DFT results

## double perovskite Ba2ScTaO6
r²SCAN results
electrons per atom (filled shells, O 2p): 5.1
band centre from the valence band top (filled shells, O 2p): -1.83 eV

## ordered Cs0.5Li0.5SrI3 (R3)
r²SCAN+rVV10 results
electrons per atom (filled shells, Cs 5p): 6.0
band centre from the valence band top (filled shells, Cs 5p): -7.09 eV
electrons per atom (filled shells, I 5p): 5.7
band centre from the valence band top (filled shells, I 5p): -0.95 eV

## B2 Ir3 Sr1 (P6/mmm)
r²SCAN results
states at the Fermi level per eV per atom of its element (Sr 4d): 0.15
states at the Fermi level per eV per atom of its element (Ir 5d): 0.16
states at the Fermi level per eV per atom of its element (B 2p): 0.096

## Fr5RbH6 (C2/m)
r²SCAN+rVV10 results
energy above hull: 5 meV/atom
density: 5.26 g/cm³
formation energy with spin-orbit coupling: -0.235 eV/atom